| compound | symmetry | system | functional | result |
|---|---|---|---|---|
| ordered Sc0.4Ga0.4Al0.2N | R3m | - | r²SCAN+D3(BJ) | ΔH_f -1.26 eV/atom |
| Mg2SSe | I-42d | - | r²SCAN | cell volume per atom 24.3 Å3/atom |
| ordered Zn0.75Hg0.25S0.75Se0.25 | Amm2 | - | HSE06 | theoretical electronic band gap 1.98 eV |
| YPdP | P6_3/mmc | - | r²SCAN | theoretical electronic band gap 0.00 eV |
| Sc3Ni2Zn | P4/mmm | - | HSE06 | electronic density of states near the Fermi level (within about 0.2 eV) 0.523 states/eV per atom |
| ordered Hf0.5Zr0.5Rh3 | P4/mmm | - | PET-OMat-S (machine-learned potential) | shear modulus (VRH average) 109.1 GPa; VRH Young's modulus 280.5 GPa; elastic constant C11 384.2 GPa; elastic constant C12 100.1 GPa; elastic constant C13 168.6 GPa; elastic constant C33 314.2 GPa |
| ordered In0.25Al0.75P0.75As0.25 | P3m1 | - | LDA | theoretical electronic band gap 1.30 eV |
| Ga4Al3Sb7 | R3m | - | r²SCAN | cell volume per atom 29.1 Å3/atom |
| TlHIBr | Ima2 | - | r²SCAN | mean nearest-neighbour distance of I 2.089 Å |
| Hf2TaAlC4 | Pmmm | - | HSE06 | electronic density of states near the Fermi level (within about 0.2 eV) 0.091 states/eV per atom |
| InLaYAl | F-43m | - | PBEsol | bulk modulus K 60 GPa |
| SrPtZnAl2 | I4mm | - | r²SCAN | ΔH_f -0.69 eV/atom |
| ordered Zn0.5Cd0.5Se0.25S0.75 | P1 | - | GLLB-SC | theoretical electronic band gap 2.20 eV |
| TiC | P-6m2 | - | MACE-MPA-0 (machine-learned potential) | frequency of the lowest Γ-point optical mode (negative values denote imaginary frequencies) 360.9 cm-1 |
| FrLi3S2 | P-3m1 | +2% equibiaxial strain in (10-10) | PBEsol | frequency of the lowest Γ-point optical mode (negative values denote imaginary frequencies) -74.45 cm-1; average electronic part of the relative permittivity 3.029; directionally averaged long-wavelength refractive index 1.740 |
| K2NaH2F | Cmcm | - | r²SCAN | average electronic part of the relative permittivity 2.427; directionally averaged long-wavelength refractive index 1.558 |